First-principles data

CuAlSe₂ (copper aluminum selenide) (P4₂/m) | PET-OMat-S (machine-learned potential) | enthalpy of formation -0.55 eV per atom
Ba₂IrRhNb₂F₂ (P4̄m2) | PET-MAD-S 1.6 (machine-learned potential) | enthalpy of formation -1.38 eV per atom
HgPd₂Ag (Fm3̄m) | PET-OMat-S (machine-learned potential) | enthalpy of formation -0.15 eV per atom
Cs2PtBi2 (Cmcm) | DFT (LDA) (remark: doubtful: it includes the strain energy of another functional's geometry) | enthalpy of formation -0.38 eV per atom